First-principles data

## orthorhombic La1 Ni4 Pt1 (Cmmm), point defect V_Ni^{0}, Ni-rich
r²SCAN results
E_f: 0.80 eV

## orthorhombic Ca1 Ga1 Ho1 O4 (Pnma)
HSE06 results
remark: 4f levels left out
computed smallest direct band-gap energy Eg,dir: 5.31 eV

## Ba2Cu2HfSe5 (C2/m), (10-1) surface
r²SCAN results
E_surf: 0.28 J/m²

## Y2Mn2O7 (Fd-3m), (331) surface
r2SCAN+U+rVV10 results
remark: may be polar
E_surf: 1.80 J/m²

## orthorhombic In1 Mg1 Sc3(001) slab (Cmcm)
r2SCAN+rVV10 results
work function φ: 3.71 eV

## tetragonal Cu1 La16 Si11(110) slab (P-4)
r²SCAN results
E_surf: 0.96 J/m²

## rhombohedral Ge1 Rh3 Sm2 (R-3m)
r²SCAN results
ΔHf: -0.91 eV per atom

## MgSbS2Cl (C2/m), (100) surface
r2SCAN+rVV10 results
E_surf: 0.40 J/m²

## CaCu5-type LaNi5 (P6/mmm)
r²SCAN results
incompressibility: 147 GPa
experiment: bulk modulus 127 GPa (hexagonal)

## orthorhombic Ge2 W1 (Pnma)
revTPSS results
ΔHf: -0.08 eV per atom

## tetragonal Mg3 Si2 (P4/mbm)
r²SCAN results
rigidity modulus: 39 GPa
Young's modulus: 98 GPa

## tetragonal Al4 Mo2 Sc1(001) slab (I4/mmm)
r²SCAN results
work function φ: 3.85 eV

## monoclinic Ir1 O4 Y1 (P2_1/c)
r²SCAN results
density: 7.88 g/cm³
formation energy ΔEcp relative to the most competing phases: 11 meV per atom
cohesive energy per atom: 5.87 eV per atom

## rhombohedral Al1 As1 Ga1 P1 (R3m), point defect S_i
the study of a defect (r2SCAN, against HSE06's band edges) results
E_form (mid-gap Fermi level, growth conditions favoring the defect): 3.10 eV
energy to form the interstitial from its elemental reservoir at a mid-gap Fermi level: 1.92 eV

## tetragonal Al1 Ni2 Sc2 (P4/mbm)
r²SCAN results
net magnetic moment μ: 0.00 Bohr magnetons per atom

## orthorhombic Ge1 Pd1 Tb1 (Pnma)
r²SCAN results
incompressibility: 114 GPa